[HSE06] P adatom on free-standing monolayer 2H-WS₂ (remark: the same atoms are lower as another defect; not checked against measurements): formation energy when neutral (from black P) = 3.10 eV
[rev-vdW-DF2] Al(CH₃)₃ on Al/Ni-terminated NiAl(110) with 22.4 preadsorbed Ni atoms per nm², slab cell with a surface area of 0.94 nm² (remark: the surface itself rearranges; the program warned about an electronic state; the layer rearranges into a higher form than its reference, and a lower one may exist; an adsorbed state may be short-lived): shortest Al-Ni distance (adsorbate Al, surface Ni) = 2.42 Å, shortest C-Ni distance (adsorbate C, surface Ni) = 1.97 Å, shortest H-Ni distance (adsorbate H, surface Ni) = 1.82 Å, longest Al–C bond in the adsorbed species = 2.31 Å
[r2SCAN+rVV10] aminated monoclinic HfO2(001), with 3.8 bridging NH2 and 3.8 bridging OH per nm², band of the twist of NH2 bonded to two Hf (mixed with the wag of NH2 bonded to two Hf; 4 modes per cell), 1.1 nm² cell: fraction of the band's vibrational character from the assigned motion = 65 %
[ωB97M-V without VV10//ωB97X-D3(BJ)] gaseous YEtCl2, name: dichloro(ethyl)yttrium (remark: not checked against measurements): α_iso (static, electronic) = 13.6 Å³